With optB86b-vdW on r²SCAN geometries, we obtain for W_{i} diffusion in TiSi (space group #62) (axes b < c < a) (remark: not checked against measurements) an energy cost of the true interstitial over the most stable form, where it replaces a host atom on its site of 0.74 eV.

Calculations on Ge migration by the interstitial mechanism in NbB2 (space group P6/mmm) with DFT (r2SCAN) (remark: not checked against measurements; the ideal crystal is unstable in this method) yield an energy cost of the true interstitial over the most stable form, where it replaces a host atom on its site of 3.30 eV.